First-principles data

Compound, Space group, System, Theory, Remark, Substitution energy [eV]
B2 PdAl, "Pm-3m, cubic", "Hf at the Pd position (HfPd), substitution level 1/16", r²SCAN+SOC, doubtful, 2.36
Cr3Si-type Mo3Si, -, "Na at the Mo position (NaMo), substitution level 1/24", DFT (r2SCAN), -, 3.41
orthorhombic W2Mo2CrC5, "Amm2, orthorhombic", "B at the C position (BC) (site 4 of 5), substitution level 1/25", hybrid DFT (HSE06), -, 0.97
BaCaMg, I4mm, "Zn substituting for Mg, 1 in 9", PET-OMat-S (machine-learned potential), -, -0.24
antiperovskite Sr3NBi, -, "Si at the N position (SiN), substitution level 1/7", DFT (r2SCAN), -, 3.65
orthorhombic YScN2, "Pmm2, orthorhombic", "Sb at the N position (SbN) (site 6 of 8), substitution level 1/16", hybrid DFT (HSE06), -, 7.68
eulytine (Bi4Si3O12), -, "Zn at the Bi position (ZnBi), substitution level 1/8", SevenNet-l3i5 (machine-learned potential), -, 2.00
rock-salt InAs, "Fm-3m, cubic", "N at the As position (NAs), substitution level 1/16", DFT (PBEsol), doubtful, 1.33
β1-Cu3Al, -, "Mo at the Al position (MoAl), substitution level 1/8", r²SCAN+rVV10, -, 2.87
tetragonal YSeF, "P4/nmm, tetragonal", "O at the F position (OF), substitution level 1/16", hybrid DFT (HSE06), doubtful: it includes the strain energy of another functional's geometry, 2.00
orthorhombic Hf4AuZn3, "Pmm2, orthorhombic", "Zr at the Hf position (ZrHf) (next to 2 Au, 6 Hf and 5 Zn), substitution level 1/16", MS1, doubtful: it includes the strain energy of another functional's geometry, -0.17
AlB2P3, P3m1, "Se substituting for P (site 4 of 6), 1 in 18", DFT (PBEsol), -, 0.60
Mg2Cd2ZnS5, Imm2, "Cl substituting for S (site 5 of 5), 1 in 15", DFT (PBEsol), -, 1.04
cubic TiC, -, "Lu at the Ti position (LuTi), substitution level 1/16", optB86b-vdW, doubtful: it includes the strain energy of another functional's geometry, 2.06
monoclinic ordered Sc0.625Ga0.375N, "P2/m, monoclinic", "Sn at the Ga position (SnGa) (site 2 of 2), substitution level 1/6", r²SCAN+SOC, -, 1.69
Cd2Hg2SSe3, Pm, "Cl substituting for Se (site 1 of 3), 1 in 12", DFT (LDA), doubtful: it includes the strain energy of another functional's geometry, -0.04
A15 Nb3Sn, Pm-3n, "Pd substituting for Sn, 1 in 8", PET-OMat-S (machine-learned potential), -, 0.45
CuZn2AlTe4, I-42m, "In substituting for Al, 1 in 5", SevenNet-l3i5 (machine-learned potential), -, 0.37
tetragonal LaTaGe, "P4/nmm, tetragonal", "Si at the Ge position (SiGe), substitution level 1/8", DFT (PBEsol), -, 0.01
roquesite (CuInS2), -, "Lu at the In position (LuIn), substitution level 1/8", GAM, doubtful: it includes the strain energy of another functional's geometry, -2.12
triclinic Y3Au7Ga4, "P-1, triclinic", "Si at the Ga position (SiGa) (5-fold site), substitution level 1/8", PET-MAD-S 1.6 (machine-learned potential), -, 0.14
orthorhombic ordered BaGa1.5Al0.5, "Fmmm, orthorhombic", "K at the Ba position (KBa) (next to 4 Al and 8 Ga), substitution level 1/8", DFT (r2SCAN), -, 1.34
orthorhombic Ga2AlAs3, "C222_1, orthorhombic", "Si at the Ga position (SiGa) (site 1 of 2), substitution level 1/8", vdW-DF2, doubtful: it includes the strain energy of another functional's geometry, 1.39
tetragonal WFeIr6, "P4/mmm, tetragonal", "Au at the Ir position (AuIr) (site 2 of 2), substitution level 1/24", hybrid DFT (HSE06), doubtful: it includes the strain energy of another functional's geometry, 1.21